Computed values

Calculations on a neutral indium vacancy (site 5 of 5) in AlIn$_5$As$_2$Sb$_4$ (Pmm2) (24-atom supercell) with DFT-PBEsol yield a N(E) within ~0.4 eV of E$_F$ of 0.405 states/eV per atom.
With rVV10, we obtain for an ultrathin sheet of W$_3$S$_4$Te$_2$ (Cm) (2-layer) (remark: doubtful) a valence band maximum below the vacuum level of 3.69 eV.
Calculations on tantalum on the titanium site in ZrTi$_2$Te$_6$ (zirconium titanium telluride) (P$\bar{3}$1m) (sublattice concentration 1/6) with rev-vdW-DF2 yield a substitution energy E$_{sub}$ of 1.24 eV.
With BEEF-vdW, we obtain for the Mg-Pd-Zn compound MgPd$_5$Zn$_2$ (I4/mmm) (remark: doubtful: it includes the strain energy of another functional's geometry) a formation energy of -0.53 eV atom⁻¹.
With DFT-PBEsol, we obtain for manganese on the nickel site in ScNi$_6$Si$_6$ (scandium nickel silicide) (P$\bar{3}$1m) (sublattice concentration 1/18) a substitution energy E$_{sub}$ of 0.37 eV.
Calculations on the (10$\bar{1}$0) surface of MgY$_2$S$_3$ (magnesium yttrium sulfide) (P$\bar{3}$m1) (9.8 Å thick film) with MS0 (remark: doubtful: it includes the strain energy of another functional's geometry) yield a γ$_{surf}$ of 1.18 J m-2.
Calculations on the (001) surface of Ti6Ru5Ir (Immm) (19.4 Å film) with r²SCAN+SOC yield a N(E) within ~0.2 eV of E$_F$ of 0.476 states/eV per atom.
With DFT (r2SCAN), we obtain for germanium on the aluminum site in Co$_2$AlSi$_2$ (cobalt aluminum silicide) (P$\bar{3}$m1) (sublattice concentration 1/9) a N(E) within ~0.4 eV of E$_F$ of 0.301 states/eV per atom.
Calculations on the (110) surface of BiAg$_2$SbSe$_4$ (Imma) (11.4 Å thick film) with DFT (r2SCAN) yield a valence band maximum below the vacuum level of 4.71 eV.
With DFT (r2SCAN), we obtain for BaV$_2$F$_6$ (barium vanadium fluoride) (P$\bar{3}$1m) (remark: not the ground state) a largest atomic spin magnetic moment of 2.437 Bohr magnetons.
With DFT (r2SCAN), we obtain for neutral antisite germanium on the silicon sublattice (3-fold site) in Si$_6$C$_5$Ge (C222) (supercell size: 72 atoms, reference: pure elements) a defect formation energy of 0.95 eV.
Calculations on a neutral P vacancy (site 1 of 2) in Rb2P3 (Fmmm) (30-atom cell, P-rich) with hybrid DFT (HSE06) (remark: doubtful: it includes the strain energy of another functional's geometry) yield a defect formation energy of 1.22 eV.
Calculations on DyCuAs2 (P4/nmm) with DFT (r2SCAN) (remark: doubtful) yield a N(E) within ~0.2 eV of E$_F$ of 0.626 states/eV per atom.
Calculations on arsenic on the phosphorus site (site 3 of 4) in ordered In$_{0.125}$Ga$_{0.875}$P (Amm2) (sublattice concentration 1/16) with PET-OMat-S (machine-learned potential) yield a substitution energy E$_{sub}$ of 0.20 eV.
Calculations on palladium on a lattice site in A7 antimony (sublattice concentration 1/32) with BEEF-vdW yield a N(E) within ~0.4 eV of E$_F$ of 0.316 states/eV per atom.
With DFT (r2SCAN), we obtain for a (100) slab of Sr-Rh-Zn compound SrRhZn (film thickness ~9 Å, plane indexed on the ordered lattice) (remark: doubtful) a N(E) within ~0.2 eV of E$_F$ of 0.317 states/eV per atom.
Calculations on Cu2Rh2Al7 (C2/m) with DFT (r2SCAN) yield a mean atomic volume of 14.1 Å³ per atom.
Calculations on Y4RuPt3 (P4/mmm) with PET-OMat-S (machine-learned potential) yield a G$_{VRH}$ of 41.49 GPa, a VRH-averaged elastic modulus E of 110.4 GPa, an elastic stiffness coefficient c$_{11}$ of 177.9 GPa, an elastic stiffness coefficient c$_{12}$ of 70.89 GPa, an elastic stiffness coefficient c$_{13}$ of 78.76 GPa and an elastic stiffness coefficient c$_{33}$ of 166.2 GPa.
Calculations on iridium on the ruthenium site in Mo-Ru-Al compound MoRu$_4$Al$_3$ (I4/mmm) (sublattice concentration 1/16) with DFT-PBEsol (remark: doubtful) yield a N(E) within ~0.4 eV of E$_F$ of 0.417 states/eV per atom.
Calculations on the (100) surface of MoCs$_2$OCl$_5$ (I4mm) (3.6 Å thick film) with r²SCAN+D3(BJ) yield a largest atomic spin magnetic moment of 0.467 Bohr magnetons.
With hybrid DFT (HSE06), we obtain for tin on the rhodium site in Sr$_3$InRhO$_6$ (strontium indium rhodium oxide) (R$\bar{3}$c) (sublattice concentration 1/4) a calculated largest energy gap near the Fermi level of 2.849 eV and a calculated E$_{LUMO}$ − E$_{HOMO}$ of 0.000 eV.
With r²SCAN+SOC, we obtain for Pt$_4$Ta$_4$Si$_3$Ge (Cm) a formation energy of -0.49 eV atom⁻¹.
With GAM, we obtain for Ag$_6$ZnO$_8$ (silver zinc oxide) (Fm$\bar{3}$m) a mean atomic volume of 16.9 Å³ per atom.
With PBEsol+DMFT, we obtain for V substituting for Si in NiSi2 (Fm-3m) (3.85% V) a max. long-lived d moment (PM state) of 1.741 Bohr magnetons and a largest instantaneous d-electron local moment of 2.489 Bohr magnetons.
Calculations on La4FeNiO8 (C2/m) with DFT (r2SCAN) yield a magnetic moment of 0.29 Bohr magnetons per atom.
With TM, we obtain for tin on the niobium site in Mg$_2$ScNbO$_6$ (magnesium scandium niobium oxide) (R3) (sublattice concentration 1/4) (remark: doubtful: it includes the strain energy of another functional's geometry) a substitution energy E$_{sub}$ of 5.58 eV.
With hybrid DFT (HSE06), we obtain for oxygen on the fluorine site in rhodium trifluoride (Fd$\bar{3}$m) (x_O = 4.17%) a cell parameter a of 10.28 Å, a mean distance between the dopant and its 2 nearest neighbours of 1.865 Å and a relative change in volume per atom of -0.438 %.
Calculations on a (001) film of PtCu2 (about 11 Å thick, with Fe for the outermost Cu) with DFT (r2SCAN) yield a workfunction of 4.84 eV.
Calculations on PrNiGe$_2$ (praseodymium nickel germanide) (Cmcm) with DFT-PBEsol yield a mean atomic volume of 17.9 Å³ per atom.
With PBEsol+U, we obtain for the (100) surface of manganese titanate (Pnma) (10.6 Å thick film) (remark: not the ground state) a largest atomic spin magnetic moment of 4.627 Bohr magnetons.
Calculations on gallium on the gold site in Au$_4$Cu$_4$Ge (gold copper germanide) (I4/mmm) (sublattice concentration 1/12) with DFT (r2SCAN) yield a cell parameter a of 8.489 Å, a cell length c of 3.714 Å, a mean distance between the dopant and its 12 nearest neighbours of 2.804 Å and a relative change in volume per atom of -0.689 %.
Calculations on the (110) surface of Cr-Ir compound Cr$_5$Ir (P4/mmm) (8.0 Å thick film) with optB88-vdW (remark: doubtful) yield a N(E) within ~0.2 eV of E$_F$ of 1.140 states/eV per atom, a spin polarization near E$_F$ of 20.53 % and a largest atomic spin magnetic moment of 1.963 Bohr magnetons.